Calculated properties

wurtzite AlN with La on 8.33% of the cation sites ((0001) film at -1% biaxial strain, one quasi-random Al44La4N48 cell, uniform polarization reversal through the layered hexagonal structure) was studied in PBEsol (remark: the same calculation in r2SCAN+rVV10 missed its lab check; real films switch at far lower fields), where its intrinsic coercive field from the path's steepest slope (forward) equals 39.4 MV/cm and its intrinsic coercive field from the path's steepest slope (backward) equals 38.4 MV/cm.
Within r2SCAN, polar orthorhombic (Pca21) ZrO₂ with Sc on 12.5% of the cation sites and Ta on 12.5% of the cation sites (σ = 0, one Zr₂₄Sc₄Ta₄O₆₄ SQS supercell, coherent polarization reversal with polar/spacer layer exchange) (remark: the same calculation in r2SCAN+rVV10 missed its lab check; another path to the same state is lower; real films switch at far lower fields) is found to have an intrinsic coercive field from the path's steepest slope (forward) of 11.6 MV/cm and an intrinsic coercive field from the path's steepest slope (backward) of 10.1 MV/cm.
Within r2SCAN, polar orthorhombic (Pca21) HfO₂ with Ba on 9.38% of the cation sites and compensating vacancies on 4.69% of the O sites (cell relaxed to zero stress, single Hf₂₉Ba₃O₆₁ SQS, all units switched together through Pbcm, oxygen penetrating the cation planes) (remark: the same calculation in r2SCAN+rVV10 missed its lab check; a more distorted form of the stress-free polar phase is lower; includes an atom's hop to another site; real films switch at far lower fields) is found to have an intrinsic coercive field from the path's steepest slope (forward) of 19.4 MV/cm and an intrinsic coercive field from the path's steepest slope (backward) of 19.1 MV/cm.
Within r2SCAN+rVV10, wurtzite ZnO with Mg on 25% of the cation sites, with the dopants filling adjacent basal planes in turn (stress-free, Zn36Mg12O48 cell, uniform polarization reversal through the layered hexagonal structure) (remark: this method missed its lab check; real films switch at far lower fields) is found to have an intrinsic coercive field from the path's steepest slope (forward) of 14.0 MV/cm and an intrinsic coercive field from the path's steepest slope (backward) of 14.0 MV/cm.
polar orthorhombic (Pca21) ZrO₂ with Sr on 3.12% of the cation sites and compensating vacancies on 1.56% of the O sites (+3% biaxially strained (111) film, disorder represented by a single Zr₃₁SrO₆₃ SQS, concerted polarization flip, polar and spacer layers exchanging roles) was studied in r2SCAN (remark: the same calculation in r2SCAN+rVV10 missed its lab check; real films switch at far lower fields), where its intrinsic coercive field from the path's steepest slope (forward) equals 6.3 MV/cm and its intrinsic coercive field from the path's steepest slope (backward) equals 3.8 MV/cm.
Within r2SCAN+rVV10, wurtzite-type Al₀.₆₇Sc₀.₃₃N with gallium substituted on 50% of the cation sites (σ = 0, Ga₂₄Sc₁₆Al₈N₄₈ SQS (one configuration), homogeneous P reversal, wurtzite → h-BN-like → inverted wurtzite) (remark: this method missed its lab check; real films switch at far lower fields) is found to have an intrinsic coercive field from the path's steepest slope (forward) of 18.9 MV/cm and an intrinsic coercive field from the path's steepest slope (backward) of 19.0 MV/cm.
wurtzite-type Al₀.₇₅Sc₀.₂₅N with boron substituted on 8.33% of the cation sites (σ = 0, Al₃₂Sc₁₂B₄N₄₈ SQS (one configuration), homogeneous P reversal, wurtzite → h-BN-like → inverted wurtzite) was studied in r2SCAN (remark: the same calculation in r2SCAN+rVV10 missed its lab check; real films switch at far lower fields), where its intrinsic coercive field from the path's steepest slope (forward) equals 21.9 MV/cm and its intrinsic coercive field from the path's steepest slope (backward) equals 24.7 MV/cm.
polar orthorhombic (Pca21) HfO2 with Te on 6.25% of the cation sites (stress-free, one quasi-random Hf30Te2O64 cell, uniform polarization reversal with the polar and spacer layers swapping roles) was studied in LDA (remark: the same calculation in r2SCAN+rVV10 missed its lab check; real films switch at far lower fields), where its intrinsic coercive field from the path's steepest slope (forward) equals 19.7 MV/cm and its intrinsic coercive field from the path's steepest slope (backward) equals 19.7 MV/cm.
Within r2SCAN+rVV10, wurtzite-type GaN with scandium substituted on 33.3% of the cation sites (film orientation (0001), biaxial strain +1%, one Ga₃₂Sc₁₆N₄₈ SQS, switching path: uniform, via layered hexagonal) (remark: this method missed its lab check; real films switch at far lower fields) is found to have an intrinsic coercive field from the path's steepest slope (forward) of 22.1 MV/cm and an intrinsic coercive field from the path's steepest slope (backward) of 22.1 MV/cm.
polar orthorhombic (Pca21) Hf₀.₅Zr₀.₅O₂ with Al on 6.25% of the cation sites and compensating vacancies on 1.56% of the O sites (-1% biaxially strained (001) film, disorder represented by a single Hf₁₅Zr₁₅Al₂O₆₃ SQS, concerted polarization flip, polar and spacer layers exchanging roles) was studied in r2SCAN (remark: the same calculation in r2SCAN+rVV10 missed its lab check; real films switch at far lower fields), where its intrinsic coercive field from the path's steepest slope (forward) equals 8.9 MV/cm and its intrinsic coercive field from the path's steepest slope (backward) equals 4.9 MV/cm.
polar orthorhombic (Pca21) ZrO2 with Ba on 3.12% of the cation sites and compensating vacancies on 1.56% of the O sites ((001) film at +1% biaxial strain, one quasi-random Zr31BaO63 cell, uniform polarization reversal with oxygen crossing the cation planes, through Pbcm) was studied in r2SCAN (remark: the same calculation in r2SCAN+rVV10 missed its lab check; real films switch at far lower fields), where its intrinsic coercive field from the path's steepest slope (forward) equals 15.6 MV/cm and its intrinsic coercive field from the path's steepest slope (backward) equals 15.0 MV/cm.
polar orthorhombic (Pca21) Hf₀.₅Zr₀.₅O₂ with Al on 6.25% of the cation sites and Ta on 6.25% of the cation sites (σ = 0, one Hf₁₄Zr₁₄Al₂Ta₂O₆₄ SQS supercell, coherent polarization reversal with polar/spacer layer exchange) was studied in LDA (remark: the same calculation in r2SCAN+rVV10 missed its lab check; another path to the same state is lower; real films switch at far lower fields), where its intrinsic coercive field from the path's steepest slope (forward) equals 16.8 MV/cm and its intrinsic coercive field from the path's steepest slope (backward) equals 14.8 MV/cm.
Within r2SCAN, wurtzite-structure ZnO with an overall cation-site Mg fraction of 50% and the dopants filling adjacent cation layers along c in turn (Zn₂₄Mg₂₄O₄₈ cell at zero stress, uniform ferroelectric switching through the h-BN-like structure) (remark: the same calculation in r2SCAN+rVV10 missed its lab check; real films switch at far lower fields) is found to have an intrinsic coercive field from the path's steepest slope (forward) of 10.9 MV/cm and an intrinsic coercive field from the path's steepest slope (backward) of 10.9 MV/cm.
Hf₀.₅Zr₀.₅O₂ (Pca2₁) doped with Ge at 6.25% of the cation sublattice (+1% biaxially strained (001) film, disorder represented by a single Hf₁₅Zr₁₅Ge₂O₆₄ SQS, concerted polarization flip via Pbcm as the oxygens pass between cations from one side of their plane to the other) was studied in LDA (remark: the same calculation in r2SCAN+rVV10 missed its lab check; real films switch at far lower fields), where its intrinsic coercive field from the path's steepest slope (forward) equals 18.6 MV/cm and its intrinsic coercive field from the path's steepest slope (backward) equals 18.5 MV/cm.
polar orthorhombic (Pca21) ZrO2 with La on 12.5% of the cation sites and compensating vacancies on 3.12% of the O sites, with the dopants filling adjacent cation planes in turn, normal to the polar phase's b axis (stress-free, Zr28La4O62 cell, uniform polarization reversal with oxygen crossing the cation planes, through Pbcm) was studied in PBEsol (remark: the same calculation in r2SCAN+rVV10 missed its lab check; includes an atom's hop to another site; real films switch at far lower fields), where its intrinsic coercive field from the path's steepest slope (forward) equals 16.4 MV/cm and its intrinsic coercive field from the path's steepest slope (backward) equals 14.7 MV/cm.
Within r2SCAN, HfO₂:(La,F) in the polar Pca2₁ phase, 3.12% cation-site La and 1.56% anion-site F (zero external stress, single Hf₃₁LaO₆₃F SQS cell, concerted ferroelectric switching via tetragonal geometry) (remark: the same calculation in r2SCAN+rVV10 missed its lab check; the tetragonal structure is distorted; real films switch at far lower fields) is found to have an intrinsic coercive field from the path's steepest slope (forward) of 19.7 MV/cm and an intrinsic coercive field from the path's steepest slope (backward) of 19.0 MV/cm.
Within r2SCAN, polar orthorhombic (Pca21) ZrO2 with Nb on 12.5% of the cation sites and compensating vacancies on 3.12% of the cation sites (stress-free, one quasi-random Zr27Nb4O64 cell, uniform polarization reversal with oxygen crossing the cation planes, through Pbcm) (remark: the same calculation in r2SCAN+rVV10 missed its lab check; real films switch at far lower fields) is found to have an intrinsic coercive field from the path's steepest slope (forward) of 15.0 MV/cm and an intrinsic coercive field from the path's steepest slope (backward) of 18.5 MV/cm.
Within r2SCAN+rVV10, polar orthorhombic (Pca21) Hf₀.₅Zr₀.₅O₂ with Sc on 6.25% of the cation sites and compensating vacancies on 1.56% of the O sites (-1% biaxially strained (111) film, disorder represented by a single Hf₁₅Zr₁₅Sc₂O₆₃ SQS, concerted polarization flip, polar and spacer layers exchanging roles) (remark: this method missed its lab check; real films switch at far lower fields) is found to have an intrinsic coercive field from the path's steepest slope (forward) of 11.6 MV/cm and an intrinsic coercive field from the path's steepest slope (backward) of 10.8 MV/cm.
Within r2SCAN, Hf₀.₅Zr₀.₅O₂:(Ta,N) in the polar Pca2₁ phase, 6.25% cation-site Ta and 3.12% anion-site N (σ = 0, one Hf₁₅Zr₁₅Ta₂O₆₂N₂ SQS supercell, coherent polarization reversal with polar/spacer layer exchange) (remark: the same calculation in r2SCAN+rVV10 missed its lab check; another path to the same state is lower; real films switch at far lower fields) is found to have an intrinsic coercive field from the path's steepest slope (forward) of 12.2 MV/cm and an intrinsic coercive field from the path's steepest slope (backward) of 11.1 MV/cm.
wurtzite Al₀.₆₇Sc₀.₃₃N in which Be replaces 12.5% of the cations and 4.17% of the N sites are left vacant for charge compensation (σ = 0, Al₂₆Sc₁₆Be₆N₄₆ SQS (one configuration), homogeneous P reversal, wurtzite → h-BN-like → inverted wurtzite) was studied in r2SCAN+rVV10 (remark: this method missed its lab check; real films switch at far lower fields), where its intrinsic coercive field from the path's steepest slope (forward) equals 13.6 MV/cm and its intrinsic coercive field from the path's steepest slope (backward) equals 13.0 MV/cm.
Within r2SCAN, polar orthorhombic (Pca21) ZrO₂ with Ca on 3.12% of the cation sites and compensating vacancies on 1.56% of the O sites (+2% biaxially strained (001) film, disorder represented by a single Zr₃₁CaO₆₃ SQS, concerted polarization flip, polar and spacer layers exchanging roles) (remark: the same calculation in r2SCAN+rVV10 missed its lab check; real films switch at far lower fields) is found to have an intrinsic coercive field from the path's steepest slope (forward) of 24.2 MV/cm and an intrinsic coercive field from the path's steepest slope (backward) of 15.4 MV/cm.
Within PBEsol, wurtzite-type AlN with lanthanum substituted on 16.7% of the cation sites (σ = 0, Al₄₀La₈N₄₈ SQS (one configuration), homogeneous P reversal, wurtzite → h-BN-like → inverted wurtzite) (remark: the same calculation in r2SCAN+rVV10 missed its lab check; real films switch at far lower fields) is found to have an intrinsic coercive field from the path's steepest slope (forward) of 34.6 MV/cm and an intrinsic coercive field from the path's steepest slope (backward) of 31.4 MV/cm.
Within PBEsol, Hf₀.₅Zr₀.₅O₂ in the polar orthorhombic Pca2_1 phase (-1% biaxially strained (001) film, disorder represented by a single Hf₁₆Zr₁₆O₆₄ SQS, concerted polarization flip via Pbcm as the oxygens pass between cations from one side of their plane to the other) (remark: the same calculation in r2SCAN+rVV10 missed its lab check; real films switch at far lower fields) is found to have an intrinsic coercive field from the path's steepest slope (forward) of 16.5 MV/cm and an intrinsic coercive field from the path's steepest slope (backward) of 16.5 MV/cm.
polar orthorhombic (Pca21) ZrO2 with uncompensated vacancies on 4.69% of the O sites (stress-free, Zr32O61 cell, uniform polarization reversal through the tetragonal structure) was studied in LDA (remark: the same calculation in r2SCAN+rVV10 missed its lab check; real films switch at far lower fields), where its intrinsic coercive field from the path's steepest slope (forward) equals 11.8 MV/cm and its intrinsic coercive field from the path's steepest slope (backward) equals 11.9 MV/cm.
polar orthorhombic (Pca21) HfO₂ with Y on 6.25% of the cation sites and Nb on 6.25% of the cation sites (zero external stress, single Hf₂₈Y₂Nb₂O₆₄ SQS cell, concerted ferroelectric switching via tetragonal geometry) was studied in PBEsol (remark: the same calculation in r2SCAN+rVV10 missed its lab check; real films switch at far lower fields), where its intrinsic coercive field from the path's steepest slope (forward) equals 16.9 MV/cm and its intrinsic coercive field from the path's steepest slope (backward) equals 16.7 MV/cm.
Within r2SCAN, polar orthorhombic (Pca21) Hf0.5Zr0.5O2 with Ca on 3.12% of the cation sites and compensating vacancies on 1.56% of the O sites ((111) film at +2% biaxial strain, one quasi-random Zr16Hf15CaO63 cell, uniform polarization reversal with the polar and spacer layers swapping roles) (remark: the same calculation in r2SCAN+rVV10 missed its lab check; another path to the same state is lower; real films switch at far lower fields) is found to have an intrinsic coercive field from the path's steepest slope (forward) of 10.2 MV/cm and an intrinsic coercive field from the path's steepest slope (backward) of 9.8 MV/cm.
HfO₂ (Pca2₁) doped with Ce at 6.25% of the cation sublattice (+2% biaxially strained (111) film, disorder represented by a single Hf₃₀Ce₂O₆₄ SQS, concerted polarization flip, polar and spacer layers exchanging roles) was studied in r2SCAN+rVV10 (remark: this method missed its lab check; another path to the same state is lower; real films switch at far lower fields), where its intrinsic coercive field from the path's steepest slope (forward) equals 13.7 MV/cm and its intrinsic coercive field from the path's steepest slope (backward) equals 13.6 MV/cm.
Within r2SCAN+rVV10, polar orthorhombic (Pca21) ZrO₂ with Y on 6.25% of the cation sites and Nb on 6.25% of the cation sites (-2% biaxially strained (001) film, disorder represented by a single Zr₂₈Y₂Nb₂O₆₄ SQS, concerted polarization flip, polar and spacer layers exchanging roles) (remark: this method missed its lab check; real films switch at far lower fields) is found to have an intrinsic coercive field from the path's steepest slope (forward) of 9.5 MV/cm and an intrinsic coercive field from the path's steepest slope (backward) of 10.4 MV/cm.
Within PBEsol, wurtzite-type AlN with boron substituted on 8.33% of the cation sites (film orientation (0001), biaxial strain 0%, one Al₄₄B₄N₄₈ SQS, switching path: uniform, via layered hexagonal) (remark: the same calculation in r2SCAN+rVV10 missed its lab check; real films switch at far lower fields) is found to have an intrinsic coercive field from the path's steepest slope (forward) of 33.9 MV/cm and an intrinsic coercive field from the path's steepest slope (backward) of 34.2 MV/cm.
wurtzite-type GaN with Sc substituting 41.7% of the cations in c-axis-oriented columns (Ga₂₈Sc₂₀N₄₈ cell at zero stress, uniform ferroelectric switching through the h-BN-like structure) was studied in r2SCAN+rVV10 (remark: this method missed its lab check; real films switch at far lower fields), where its intrinsic coercive field from the path's steepest slope (forward) equals 16.9 MV/cm and its intrinsic coercive field from the path's steepest slope (backward) equals 16.9 MV/cm.
ZrO₂ (Pca2₁) doped with Ce at 9.38% of the cation sublattice (σ = 0, one Zr₂₉Ce₃O₆₄ SQS supercell, coherent polarization reversal with polar/spacer layer exchange) was studied in LDA (remark: the same calculation in r2SCAN+rVV10 missed its lab check; real films switch at far lower fields), where its intrinsic coercive field from the path's steepest slope (forward) equals 7.5 MV/cm and its intrinsic coercive field from the path's steepest slope (backward) equals 7.5 MV/cm.
polar orthorhombic (Pca21) Hf₀.₅Zr₀.₅O₂ with Mg on 3.12% of the cation sites and compensating vacancies on 1.56% of the O sites (0% biaxially strained (001) film, disorder represented by a single Zr₁₆Hf₁₅MgO₆₃ SQS, concerted polarization flip via Pbcm as the oxygens pass between cations from one side of their plane to the other) was studied in LDA (remark: the same calculation in r2SCAN+rVV10 missed its lab check; real films switch at far lower fields), where its intrinsic coercive field from the path's steepest slope (forward) equals 16.5 MV/cm and its intrinsic coercive field from the path's steepest slope (backward) equals 16.6 MV/cm.